{"compound": "the reaction Mo(C6H6)* → Mo* + C6H6* on Si-terminated Mo3Si(110)", "method": "RPBE//rev-vdW-DF2", "remark": "this method puts whole depositions too far uphill", "reaction energy at infinite separation of the adsorbed species [eV]": 1.53}
{"compound": "*CCCHCCF → *CCCHCC + *F on theta-CuAl2(001) (Al-terminated)", "method": "RPBE//rev-vdW-DF2", "remark": "not checked against measurements", "reaction energy at infinite separation of the adsorbed species [eV]": -1.42}
{"compound": "clean (100) surface of TiN", "system": "reaction [CH3O]* + Ru(PhEt)(Et-chd) → [CH3O]Ru(PhEt)* + Et-chd (Ru(PhEt)(Et-chd) = (1-ethyl-1,4-cyclohexadiene)(ethylbenzene)ruthenium) at a full inhibitor layer of trimethoxy(propyl)silane (bound by Si(nPr)(OMe)3 → SiC5H13O2* + CH3O*; 1.7 per nm²), 1.78 nm² surface unit cell", "method": "rev-vdW-DF2//r2SCAN+rVV10", "remark": "not checked against measurements; a spectator ligand has slipped on or left its metal", "energy change of reaction from isolated reactants to adsorbed products [eV]": 0.20}
{"compound": "Al(CH3O)I(a) → AlI(a) + CH3O(a) at the Al-terminated Al3Ta(110) surface", "method": "rev-vdW-DF2", "remark": "this method puts whole depositions too far uphill; the surface itself rearranges", "reaction energy at infinite separation of the adsorbed species [eV]": 0.62}
{"compound": "reaction Zn(N(CH3)2)(C2H5)* → Zn(C2H5)* + N(CH3)2* on Mo(110)", "method": "RPBE//rev-vdW-DF2", "remark": "this method puts whole depositions too far uphill", "reaction energy at infinite separation of the adsorbed species [eV]": -0.43}
{"compound": "reaction Ru(C6H6)(tmm)* → Ru(CH2C(CH)CH2)(C6H6)* + H* on Ru(0001) precovered with 12.6 O per nm²", "system": "1.59 nm² cell, tmm: trimethylenemethane", "method": "r2SCAN+rVV10//rev-vdW-DF2", "remark": "this method puts whole depositions too far uphill; includes a transfer of charge that depends on the cell, and is probably overstated", "reaction energy at infinite separation of the adsorbed species [eV]": -0.42}
{"compound": "elementary step AlH2(CH2CHCH2)* → AlH2* + CH2CHCH2* on NiAl(110) with mixed Al/Ni termination", "method": "r2SCAN+rVV10//rev-vdW-DF2", "remark": "this method puts whole depositions too far uphill", "reaction energy at infinite separation of the adsorbed species [eV]": 0.25}
{"compound": "H-covered Si(001)-2×1, with its top layer of Ge", "system": "reaction H* + H* → H2(g) (recombinative desorption; both atoms leave one Ge atom) with both atoms from the first of two neighbouring top atoms that aren't dimerised (GeH-H and GeH-H), 2.36 nm² cell", "method": "ωB97M-V//r2SCAN+rVV10 with a CCSD(T) cluster correction", "remark": "not checked against measurements", "E_rxn to fully separated products [eV]": 1.15, "surface reaction energy excluding product desorption [eV]": 1.35}
{"compound": "amorphous Al2O3 with 7.2 OH per nm²", "system": "reaction Mo(cht)(CO)3 → Mo(cht)(CO)2* + CO (Mo(cht)(CO)3 = tricarbonyl(cycloheptatriene)molybdenum) at a full inhibitor layer of acetylacetone (enol) (bound by Hacac + OH* → C5H7O2* + H2O; 3.6 per nm²), less one molecule per cell,, 1.11 nm² cell", "method": "ωB97M-V//r2SCAN+rVV10", "remark": "not checked against measurements; one patch of a glass that a learned potential made; the slab has a lower form", "energy change of reaction from isolated reactants to adsorbed products [eV]": 1.45, "ΔE_r for non-interacting reactants going to non-interacting products [eV]": 1.33}
{"compound": "reaction Nb(cyclo[CCHCHCHCH])(Cp)* → Nb(Cp)* + cyclo[CCHCHCHCH]* on Si-terminated NbSi2(10-12)", "method": "r2SCAN+rVV10//rev-vdW-DF2", "remark": "this method puts whole depositions too far uphill; the surface itself rearranges", "reaction energy at infinite separation of the adsorbed species [eV]": -0.98}
{"compound": "the reaction Ti(CH3NCH2)(N(CH3)2)* → Ti(N(CH3)2)* + CH3NCH2* on Si-terminated C49-TiSi2(021) (axes a < c < b)", "method": "optB88-vdW//rev-vdW-DF2", "remark": "this method puts whole depositions too far uphill", "reaction energy at infinite separation of the adsorbed species [eV]": 0.09}
{"compound": "bare W(110)", "system": "reaction Mo(C6H6)2 → C12H11Mo* + H* (by C-H scission), 1.13 nm² cell", "method": "r2SCAN+rVV10", "remark": "not checked against measurements; a structure isn't fully relaxed", "ΔE, separated reactants → adsorbed products, annealed surface [eV]": -5.15}